First-principles data

compound & space group & method & frequency of the most intense IR-active phonon [cm⁻¹] & maximum IR mode intensity [km/mol] & total intensity of the IR-active modes [km/mol] & maximum polar LO phonon wavenumber [cm⁻¹] \\
\hline
selenate jarosite KFe3(SeO4)2(OH)6 & - & r2SCAN+U and HSE06 & 3542 & 4101 & 19541 & 3594 \\
monoclinic Ba2TeSe5 & Cm, monoclinic & r2SCAN+rVV10 and r2SCAN & 124 & 201 & 887 & 226 \\
rhombohedral CsLaS2 & R-3m, rhombohedral & r2SCAN+rVV10 and r2SCAN & 164 & 1214 & 1541 & 279 \\
ZnGa2Te3Se & P1 & r2SCAN+rVV10 and r2SCAN & 190 & 209 & 1171 & 246 \\
Tl3SbS3 & R3m & r2SCAN+rVV10 and r2SCAN & 168 & 1205 & 2908 & 332 \\
Ruddlesden-Popper SrSm2Al2O7 & - & DFT (r2SCAN) & 460 & 2969 & 9636 & 776 \\
cubic Zn3BeS4 & P-43m, cubic & DFT (r2SCAN) & 490 & 1601 & 2910 & 529 \\
orthorhombic K2AuBi & Cmcm, orthorhombic & r2SCAN+rVV10 and r2SCAN & 82 & 65.9 & 288 & 160 \\
Ba2Hf3Se8 & C2/m & r2SCAN+rVV10 and r2SCAN & 109 & 932 & 4057 & 238 \\
Na3Fe(PO4)2 & C2/c & r2SCAN+U and HSE06 & 1013 & 1599 & 10098 & 1180 \\
Sr2Co(OH)6 & P21/c & r2SCAN+U and HSE06 & 3635 & 732 & 7001 & 3718 \\
tetragonal Ca4Bi2O & I4/mmm, tetragonal & r2SCAN+rVV10 and r2SCAN & 328 & 1809 & 3812 & 374 \\